Simulation summary

Ag2MgSiTe4 (I-4)
functional: hybrid DFT (HSE06)
computed min. direct gap: 1.78 eV
computed fundamental gap including spin–orbit effects: 1.56 eV

LaCoN$_{3}$ (C2/m), (001) facet, no spin
functional: DFT (r2SCAN)
specific surface energy: 0.5 J/m2

Hg2NiTeO6 (R-3)
functional: hybrid DFT (HSE06)
computed min. direct gap: 1.92 eV
computed fundamental gap including spin–orbit effects: 1.91 eV
ρ: 9.58 g cm⁻³
energy above the lowest-energy combination of other phases: 70 meV/atom

La4Os6O19 (I23)
functional: DFT (r2SCAN)
maximum local magnetic moment: 0.63 μB
net magnetization: 0.06 T
absolute spin polarisation at the Fermi level: 94 %
energy of the lowest non-ferromagnetic order relative to the ferromagnetic state: -29 meV per magnetic atom

Mg$_{7}$Fe(O$_{2}$)$_{8}$ (R-3)
functional: DFT (r2SCAN)
ρ: 3.52 g cm⁻³
energy above the lowest-energy combination of other phases: 207 meV/atom
atomization energy per atom: 4.31 eV atom⁻¹

CsCl-type ScPd, (221) facet
functional: DFT-PBEsol
specific surface energy: 1.5 J/m2

Pd$_{7}$Se$_{4}$ (P2$_{1}$2$_{1}$2), face: (0 0 1), rich: Se
functional: DFT (r2SCAN)
surface energy of the most stable (001) termination in the Se-rich limit: 0.75 J/m2
Φ of the (001) surface (lowest-energy termination, Se-rich limit): 5.22 eV

AgZnGaS3 (Cm), (51-2) surface
functional: r²SCAN+rVV10
specific surface energy: 0.6 J/m2

BeSnSb$_{2}$ (I-42d), no spin
functional: r²SCAN+rVV10
ρ: 5.54 g cm⁻³
atomization energy per atom: 3.26 eV atom⁻¹

Mn$_{6}$Co$_{5}$Ge (Cmmm), (100) facet
functional: DFT (r2SCAN)
WF: 4.4 eV

Al$_{2}$GeSe (I-42d)
functional: hybrid DFT (HSE06)
computed min. direct gap: 1.99 eV
computed fundamental gap including spin–orbit effects: 1.79 eV

Lu$_{2}$Co$_{2}$Al (Immm)
functional: DFT (r2SCAN)
ρ: 9.41 g cm⁻³
energy above the lowest-energy combination of other phases: -1 meV/atom
atomization energy per atom: 4.68 eV atom⁻¹
total DOS at the Fermi energy: 0.74 per eV per atom